First-principles data

When RbCuS2 (Cmcm) is calculated with r2SCAN, the magnetization M is 0.00 Bohr magnetons per atom. We ran r2SCAN+U on monoclinic CsTlMnO$_{3}$ (P2$_{1}$/m) and found that its magnetization M is 0.00 Bohr magnetons per atom. When monoclinic Na$_{11}$Pd$_{2}$Au$_{7}$ (C2/m) is calculated with r2SCAN, the magnetization M is 0.00 Bohr magnetons per atom. When tetragonal YIrPtAl$_{2}$ (I4mm) is calculated with PBE, the magnetization M is 0.00 Bohr magnetons per atom. When tetragonal CsRuSb (P4/nmm) is calculated with PBE, the magnetization M is 0.00 Bohr magnetons per atom. We ran r2SCAN on monoclinic Tl$_{2}$PbZrSe$_{4}$ (C2/c) and found that its magnetization M is 0.00 Bohr magnetons per atom. When CuFe3S5 (P1) is calculated with r2SCAN, the magnetization M is 0.00 Bohr magnetons per atom. When rhombohedral K$_{4}$BeN$_{2}$ (R$\bar{3}$m) is calculated with HSE06, the magnetization M is 0.00 Bohr magnetons per atom. When cubic Sc$_{4}$Pt$_{7}$Ga$_{6}$ (Im$\bar{3}$m) is calculated with PBEsol, the magnetization M is 0.00 Bohr magnetons per atom. We ran r2SCAN+rVV10 on Ca2ThI6 (P21/m) and found that its magnetization M is 0.00 Bohr magnetons per atom. When orthorhombic BiIrS (Pca2$_{1}$) is calculated with r2SCAN+D4, the magnetization M is 0.00 Bohr magnetons per atom. When orthorhombic KBCl$_{4}$ (Cmc2$_{1}$) is calculated with PBE, the magnetization M is 0.00 Bohr magnetons per atom. We ran r2SCAN on tetragonal Co$_{2}$SnS$_{4}$ (I$\bar{4}$2m) and found that its magnetization M is 0.00 Bohr magnetons per atom. When cubic CsMgF$_{3}$ (Pm$\bar{3}$m) is calculated with r2SCAN0, the magnetization M is 0.00 Bohr magnetons per atom. We ran r2SCAN+rVV10 on monoclinic NaZn(CO$_{3}$)(OH) (Pc) and found that its magnetization M is 0.00 Bohr magnetons per atom. When HfTaFe3Be (P-3m1) is calculated with r2SCAN, the magnetization M is 0.00 Bohr magnetons per atom. We ran HSE06 on cubic Ba$_{2}$HfZrO$_{6}$ (Fm$\bar{3}$m) and found that its magnetization M is 0.00 Bohr magnetons per atom. When rhombohedral Li$_{2}$Sr$_{2}$W$_{3}$O$_{12}$ (R32) is calculated with HSE06, the magnetization M is 0.00 Bohr magnetons per atom. We ran r2SCAN on monoclinic Na$_{2}$CoMnO$_{4}$ (P2/m) and found that its magnetization M is 0.00 Bohr magnetons per atom. When tetragonal Cu$_{2}$MnFeS$_{4}$ (I$\bar{4}$2m) is calculated with r2SCAN, the magnetization M is 0.12 Bohr magnetons per atom. When cubic K$_{2}$NaMoF$_{6}$ (Fm$\bar{3}$m) is calculated with PBE, the magnetization M is 0.00 Bohr magnetons per atom. We ran HSE06 on triclinic Ca$_{4}$TiSn$_{3}$O$_{12}$ (P$\bar{1}$) and found that its magnetization M is 0.00 Bohr magnetons per atom. When hexagonal Li$_{3}$Sc$_{2}$Al$_{2}$B$_{2}$ (P$\bar{6}$m2) is calculated with PBE, the magnetization M is 0.00 Bohr magnetons per atom. We ran PBEsol on LuIrBe (P63/mmc) and found that its magnetization M is 0.00 Bohr magnetons per atom. When monoclinic CuAu(SeO$_{3}$)$_{2}$ (P2$_{1}$/c) is calculated with r2SCAN, the magnetization M is 0.00 Bohr magnetons per atom. When monoclinic AlCrF$_{5}$ (C2/m) is calculated with r2SCAN+U, the magnetization M is 0.57 Bohr magnetons per atom. We ran PBE on cubic Ba$_{2}$GaTaO$_{6}$ (Fm$\bar{3}$m) and found that its magnetization M is 0.00 Bohr magnetons per atom. We ran HSE06 on trigonal CaBe$_{4}$CdAs$_{4}$ (P$\bar{3}$m1) and found that its magnetization M is 0.00 Bohr magnetons per atom. We ran r2SCAN on rhombohedral Y$_{5}$Mg (R32) and found that its magnetization M is 0.61 Bohr magnetons per atom. We ran r2SCAN on Rb2NaVO4 (P21/m) and found that its magnetization M is 0.00 Bohr magnetons per atom. When rhombohedral Fe$_{3}$Co$_{4}$Ga (R$\bar{3}$m) is calculated with r2SCAN, the magnetization M is 1.88 Bohr magnetons per atom. When orthorhombic Rh$_{5}$Be$_{4}$Ge (Cmmm) is calculated with r2SCAN, the magnetization M is 0.00 Bohr magnetons per atom.